formula & symmetry & case & theory & remark & result \\
\hline
orthorhombic Sc₂Mo₄Al₃C₃ & Cmcm, #63 & (001) biaxial strain, ε = +1.6% & r²SCAN & - & density of electronic states g(E) within roughly 0.4 eV on either side of the Fermi level 0.569 states/eV per atom \\
orthorhombic RhPtO₄ & Pmmm, #47 & - & r²SCAN & - & density of electronic states g(E) within roughly 0.4 eV on either side of the Fermi level 0.512 states/eV per atom \\
In2GaN2Sb & P3m1 & - & GGA-PBE & doubtful & density of electronic states g(E) within roughly 0.2 eV on either side of the Fermi level 0.241 states/eV per atom \\
tetragonal Ca₂TiSiO₆ & P4/mmm, #123 & P4/mmm-type order, 67% pairs of dissimilar atoms & revPBE & doubtful: it includes the strain energy of another functional's geometry & energy per atom referenced to the Fm-3m atomic arrangement 26.75 meV per atom \\